[DFT (r2SCAN)] Fe1 Pd6 Pt5 (Immm): density of states at the Fermi level with spin-orbit coupling = 1.07 per eV per atom
[DFT (r2SCAN)] O13 Pb4 Sb2 Sn2 (Imm2): shortest Sb–O distance = 1.97 Å, shortest Sn–O distance = 2.04 Å, shortest Pb–O distance = 2.30 Å